Computed values

crystal  space group  theory  calculated band gap [eV]
Al2 C2 Ca1  P-3m1  DFT-HSE06  1.60